First-principles data

Q: What does r2SCAN give for O3-LiCoO2 (spin-restricted)?
A: The bulk modulus is 165 GPa.
Experimentally, LiCoO2 (R-3m) has a bulk modulus of 149 GPa.